Computed values

compound; symmetry; functional; calculated smallest direct gap [eV]
orthorhombic Cd3MgTe4; Amm2; PBEsol; 0.982